Calculated properties

Task: estimate the DD-PBE0 on HSE06 geometries result for Al on Zr's site next to Y on Zr's site in monoclinic ZrO2 in P21/c (charge -1, spin 1/2, about C1 symmetry, nucleus: Zr with 7 O at 2.03 to 2.33 Å, 3.72 Å from the atom with the most spin) (remark: this charge is never the stable one; the isotropic part lacks core polarization).
Answer: Zr-91 spin-dipolar hyperfine constant A_dip (A∥ = A_iso + 2A_dip) -1.22 MHz

Q: What does HSE06 hybrid DFT give for Al on Hf's site next to W on Hf's site in HfZrO4 in Pc (polar orthorhombic phase, Hf and Zr in alternate (001) planes, charge -2, spin 3/2, about C1 symmetry, nucleus: Zr with 7 O at 2.04 to 2.24 Å, 3.39 Å from the atom with the most spin) (remark: hardly checked against measurements for such a metal; the isotropic part lacks core polarization)?
A: The Zr-91 spin-dipolar hyperfine constant A_dip (A∥ = A_iso + 2A_dip) is 0.28 MHz.